{"compound": "reaction Ir(C2H4)2(acac)* → Ir(C2H4)(acac)* + C2H4* on Ir(111) precovered with 7.4 Si per nm²", "system": "1.61 nm² cell, acac: acetylacetonate", "method": "optB88-vdW//rev-vdW-DF2", "remark": "the same calculation in rev-vdW-DF2 missed its lab check on clean surfaces' barriers; the surface itself rearranges; the clean surface's value is doubtful; it binds differently on the clean surface", "transition-state energy relative to that on the clean surface, both referenced to the gas phase [eV]": -0.11}
{"compound": "chlorine interstitial close to the amorphous HfO₂/amorphous In₃GaZn₂O₈ interface", "system": "0.3 Å from interface 2 on the a-In₃GaZn₂O₈ side, q = +1: 1 O + 1 Zn neighbours, q = -1: 2 Hf + 1 Zn neighbours", "method": "r2SCAN", "remark": "one site in one model; shallow levels aren't counted; includes a wider rearrangement of the stack; the defect moves or rebonds away from this site", "q(EF = E_VBM), a-In₃GaZn₂O₈ [e]": 1, "most stable charge state when EF lies at the CBM of a-In₃GaZn₂O₈ [e]": -1}